{"compound": "CsKUBr6", "space_group": "F-43m, #216", "method": "MS-PBEl", "remark": "doubtful: it includes the strain energy of another functional's geometry", "alloy formation enthalpy from the Fm-3m parent compounds Cs2UBr6 and K2UBr6 [meV atom⁻¹]": -5.320}